Task: estimate the DFT-r2SCAN result for Ca2AcBiO6 in R3.
Answer: average net Bader charge per Ca atom 1.59 e, average net Bader charge per Bi atom 2.54 e, average net Bader charge per Ac atom 2.27 e and average net Bader charge per O atom -1.33 e

Q: What does DFT-r2SCAN give for La5Si2BO13 in Pm?
A: The average net Bader charge per La atom is 2.21 e, the average net Bader charge per Si atom is 3.30 e, the average net Bader charge per B atom is 2.41 e and the average net Bader charge per O atom is -1.54 e.

Task: estimate the DFT-r2SCAN result for V9GaGe2 in Pmmm.
Answer: average net Bader charge per V atom 0.45 e, average net Bader charge per Ga atom -1.18 e and average net Bader charge per Ge atom -1.42 e

Q: What does DFT-r2SCAN give for ScRh4ZnGa2 in P4/mmm?
A: The average net Bader charge per Sc atom is 1.58 e, the average net Bader charge per Rh atom is -0.75 e, the average net Bader charge per Zn atom is 0.47 e and the average net Bader charge per Ga atom is 0.48 e.

Q: What does DFT-r2SCAN give for Li3ScBr4Cl2 in C2?
A: The average net Bader charge per Li atom is 0.92 e, the average net Bader charge per Sc atom is 1.96 e, the average net Bader charge per Br atom is -0.77 e and the average net Bader charge per Cl atom is -0.82 e.

Q: What does DFT-r2SCAN give for LaCo2Si4 in Pnma?
A: The average net Bader charge per La atom is 1.46 e, the average net Bader charge per Co atom is -0.85 e and the average net Bader charge per Si atom is 0.06 e.

Task: estimate the r2SCAN+rVV10 result for NaTl2PbBr5 in Cmc21.
Answer: average net Bader charge per Na atom 0.86 e, average net Bader charge per Tl atom 0.70 e, average net Bader charge per Pb atom 1.19 e and average net Bader charge per Br atom -0.69 e

Q: What does r2SCAN+rVV10 give for Ag5AuTe6 in C2/m?
A: The average net Bader charge per Ag atom is 0.18 e, the average net Bader charge per Au atom is -0.20 e and the average net Bader charge per Te atom is -0.12 e.

Q: What does DFT-r2SCAN give for YPd2Al in R-3m?
A: The average net Bader charge per Y atom is 1.75 e, the average net Bader charge per Pd atom is -1.61 e and the average net Bader charge per Al atom is 1.46 e.

Q: What does r2SCAN+rVV10 give for CsC3N3Se3 in C2/c?
A: The average net Bader charge per Cs atom is 0.91 e, the average net Bader charge per C atom is 0.74 e, the average net Bader charge per N atom is -1.31 e and the average net Bader charge per Se atom is 0.26 e.

Q: What does DFT-r2SCAN give for LaYIr2Ga4 in Amm2?
A: The average net Bader charge per La atom is 1.47 e, the average net Bader charge per Y atom is 1.73 e, the average net Bader charge per Ir atom is -1.66 e and the average net Bader charge per Ga atom is 0.03 e.

Task: estimate the r2SCAN+U result for Na2Co(NO3)4 in P21/c.
Answer: average net Bader charge per Na atom 0.91 e, average net Bader charge per Co atom 1.45 e, average net Bader charge per N atom 0.90 e and average net Bader charge per O atom -0.57 e

Q: What does r2SCAN+rVV10 give for Rb2TaI8 in C2/m?
A: The average net Bader charge per Rb atom is 0.84 e, the average net Bader charge per Ta atom is 1.92 e and the average net Bader charge per I atom is -0.45 e.

Q: What does DFT-r2SCAN give for Hf3Fe2Ru in P4/mmm?
A: The average net Bader charge per Hf atom is 1.37 e, the average net Bader charge per Fe atom is -1.25 e and the average net Bader charge per Ru atom is -1.61 e.

Task: estimate the DFT-r2SCAN result for TiV2Mo3B4 in Amm2.
Answer: average net Bader charge per Ti atom 1.38 e, average net Bader charge per V atom 0.85 e, average net Bader charge per Mo atom 0.48 e and average net Bader charge per B atom -1.13 e

Q: What does DFT-r2SCAN give for Er2Fe12P7 in Pm?
A: The average net Bader charge per Er atom is 1.61 e, the average net Bader charge per Fe atom is 0.38 e and the average net Bader charge per P atom is -1.11 e.